Calculated properties

r²SCAN+rVV10 run on ordered InTe₀.₇₅Se₀.₂₅ (P2/c), (010) surface, outermost layer In₂Te₂, subsurface In₂TeSe finished: change in distance of the outermost In atoms from the slab midplane on relaxation = 0.03 angstrom, change in distance of the outermost Te atoms from the slab midplane on relaxation = -0.08 angstrom
r²SCAN run on In1 N1 Y3 (Pm3̄m), (110) surface, outermost layer half a layer of Y, subsurface YInN finished: change in distance of the outermost Y atoms from the slab midplane on relaxation = -0.26 angstrom
r²SCAN run on Nb1 Ni4 P16 (C2/c), (110) surface, outermost layer NiP₂, subsurface 2 P finished: change in distance of the outermost Ni atoms from the slab midplane on relaxation = -0.49 angstrom
r²SCAN run on T′-La2PdO4 (I4/mmm), (001) surface, ending in half a plane of PdO2 over La finished: change in distance of the outermost Pd atoms from the slab midplane on relaxation = 0.14 angstrom
r²SCAN run on Au1 K1 O8 S2 (C2/c), (010) surface, outermost layer 2 O, subsurface 2 O and 2 O finished: change in distance of the outermost O atoms from the slab midplane on relaxation = 0.04 angstrom
r²SCAN run on NiSc7Cl12 (R-3), (31-42) surface, ending in Sc over NiSc5Cl12 finished: change in distance of the outermost Sc atoms from the slab midplane on relaxation = -0.30 angstrom
r²SCAN run on Ca1 S3 Sc2 (P3̄m1), (101̄1) surface, outermost layer half a layer of Ca, subsurface S finished: change in distance of the outermost Ca atoms from the slab midplane on relaxation = 0.03 angstrom
r²SCAN run on Al1 Au2 U1 (Pnma), (100) surface, outermost layer U, subsurface Al finished: change in distance of the outermost U atoms from the slab midplane on relaxation = -0.14 angstrom
r²SCAN+rVV10 run on Cs3SbS4·H2O (P21/c), (010) surface, ending in half a plane of S over Cs, Cs, H, Cs, HO, 3 S, Sb, Sb, 3 S, HO, Cs, H, Cs, Cs and 2 S finished: change in distance of the outermost S atoms from the slab midplane on relaxation = -0.08 angstrom
r²SCAN run on Ca5 Si3 (I4/mcm), (112) surface, outermost layer half a layer of Ca, subsurface Ca finished: change in distance of the outermost Ca atoms from the slab midplane on relaxation = -0.29 angstrom
r²SCAN+U run on MnFeSi2O6 (C2/c), (010) surface, ending in half a plane of Fe over 2 O finished: change in distance of the outermost Fe atoms from the slab midplane on relaxation = -0.32 angstrom
r²SCAN run on Ba2 O11 Te2 V2 (P2₁/m), (100) surface, outermost layer O (out of VO), subsurface O, V (out of VO) and O finished: change in distance of the outermost O atoms from the slab midplane on relaxation = -0.21 angstrom